Calculated properties

GGA-PBEsol predicts that an Au substitutional on Ni (Au_Ni) in Mn2NiRh9 in P4/mmm (1/4 substitution) (remark: doubtful) has a substitution energy of 0.57 eV. r²SCAN predicts that a neutral Sn vacancy (4-fold site) in Nb4Pt5Sn5 in I-4 (28-atom cell) (remark: doubtful: the moment doesn't fit the electron count, so bands are partly filled on this k-mesh) has a computed widest gap near the Fermi level of 0.209 eV and a computed gap between filled and empty levels of 0.000 eV. HSE06 predicts that CuSiO3 in Pmma (remark: not the ground state) has a computed gap between filled and empty levels of 3.809 eV and a largest spin moment on one atom of 0.777 μB. r²SCAN predicts that a Ta substitutional on Sc (Ta_Sc) (site 1 of 3) in BiInOSc4 in P21/m (1/16 substitution) has a substitution energy of 2.76 eV. r²SCAN+rVV10 gives IrNiSi (110) in F-43m (t_film = 11.5 Å) a surface energy of 2.54 J/m². r²SCAN gives an Ag substitutional on Cu (Ag_Cu) in α-copper indium selenide (1/10 substitution) a lattice constant a of 5.828 Å, a lattice constant c of 11.73 Å, a mean distance from the doped site to its 4 nearest neighbours of 2.626 Å and a change in volume per atom of 1.335 %. HSEsol gives SmSeO3Cl in Pnma (remark: doubtful) a computed widest gap near the Fermi level of 3.767 eV. HSE06 predicts that ScCuIn in P-62m (remark: doubtful: it includes the strain energy of another functional's geometry) has a formation energy of -0.44 eV per atom. PBEsol+DMFT predicts that FeAl2 in P4/mmm has a largest lasting moment of a d shell in the paramagnet of 0.575 μB and a largest instantaneous moment of a d shell of 1.722 μB. r²SCAN predicts that a neutral Zn-on-C antisite in Nb4ZnAlC2 in P-6m2 (32-atom cell, from the pure elements) has a formation energy of 5.52 eV. r²SCAN gives a neutral Sn vacancy (V_Sn) (site 1 of 4) in Si3Sn2 in Cm (30-atom supercell) (remark: doubtful: a label or description may not fit the structure that was computed) a density of states within about 0.4 eV of the Fermi level of 0.123 states/eV per atom. GGA-PBEsol predicts that a Rh substitutional on Ni (Rh_Ni) in Al10MoNi in R-3 (1/4 substitution) has a density of states within about 0.4 eV of the Fermi level of 0.486 states/eV per atom. LDA predicts that Mo2TaTiW2 in I4/mmm (remark: doubtful: it includes the strain energy of another functional's geometry) has an energy of mixing from TaW3Mo2 and TaTi3Mo2 in the P4/mmm structure of -60.81 meV/atom. r²SCAN gives a neutral La vacancy in LaCu4In in F-43m (24-atom cell, from the pure elements) a formation energy of 2.25 eV. HSE06 gives AlMo4Nb5 (110) in P4/mmm (t_film = 9.1 Å) a computed band gap of 0.00 eV. MACE-MPA-0 (machine-learned potential) gives AgAuIn in P4/nmm a shear modulus (Hill average) of 14.48 GPa, a Young's modulus (Hill average) of 40.84 GPa, an elastic constant C11 of 76.94 GPa, an elastic constant C12 of 69.59 GPa, an elastic constant C13 of 67.98 GPa and an elastic constant C33 of 145.5 GPa. GGA-PBEsol predicts that Ag5HfMg4 (101) in P4/mmm (t_film = 9.4 Å) has a surface energy of 1.32 J/m². HSE06 predicts that Ir2MgRhY3Zn2 (010) in Amm2 (t_film = 18.5 Å) has a work function of 2.88 eV. r²SCAN+rVV10 gives a Rh substitutional on Zn (Rh_Zn) in spinel zinc gallium oxide in Fd-3m (1/4 substitution) a substitution energy of 4.20 eV. SevenNet-l3i5 (machine-learned potential) gives Co3Fe2Sb4 in Cm an elastic Debye temperature of 241.5 K. r²SCAN gives a Pt substitutional on Ni (Pt_Ni) in Ga5Ni in I4/mcm (1/4 substitution) a substitution energy of -0.86 eV. r²SCAN gives BiO6Ru2 in P-31m a density of states within about 0.4 eV of the Fermi level of 0.761 states/eV per atom. r²SCAN gives neutral Au on the Ca site (Au_Ca) in AlAuCa in P31m (27-atom supercell) a mean outward shift of the defect site's first shell of neighbours of -0.068 Å and a largest shift of a host atom of 0.326 Å. r²SCAN predicts that BeCl4Cu2 in I-42m has a lattice constant a of 5.377 Å and a lattice constant c of 9.712 Å. r²SCAN predicts that a neutral As vacancy (V_As) (next to 1 Al and 3 Ga) in Al5As4Ga3P4 in R3m (48-atom supercell) (remark: doubtful) has a net spin moment of the cell of 1 μB and a largest spin moment on one atom of 0.121 μB. r²SCAN+D3(BJ) predicts that a free-standing 2D crystal of S4Sb6Se2Te3 in Cm (2L) has an electron effective mass of 0.14 electron masses. HSE12s predicts that PoSe3 (001) in Im-3m (t_film = 8.8 Å) has a density of states within about 0.2 eV of the Fermi level of 0.549 states/eV per atom. PBEsol+DMFT predicts that a sheet of V2Sn3Se10 in C2/m (1 layer) has a largest lasting moment of a d shell in the paramagnet of 1.133 μB, a largest instantaneous moment of a d shell of 2.012 μB and a mass enhancement of the quasiparticles of 2.054. BEEF-vdW predicts that PdNi2AuIn6 in Pm has a reflectance at 589 nm of 62.76 %, a refractive index at 589 nm of 3.312, an extinction coefficient at 589 nm of 4.121, a refractive index at 193 nm of 0.897 and an extinction coefficient at 193 nm of 1.922. HSE06 predicts that an In substitutional on vanadium (In_V) in O7Si2SrV in P21/m (1/4 substitution) (remark: doubtful) has a computed widest gap near the Fermi level of 1.125 eV. r²SCAN gives an As substitutional on Se (As_Se) (next to 1 Cu, 2 Mn and 1 Rh) in CuMnRhSe4 in Imma (1/16 substitution) (remark: not the ground state) a density of states within about 0.4 eV of the Fermi level of 0.373 states/eV per atom, a spin polarisation near the Fermi level of 39.58 %, a net spin moment of the cell of 11.7 μB and a largest spin moment on one atom of 3.577 μB. HSE06 gives a Cd substitutional on Ag (Cd_Ag) in AgPd6Sb in P4/mmm (1/4 substitution) a substitution energy of -1.15 eV.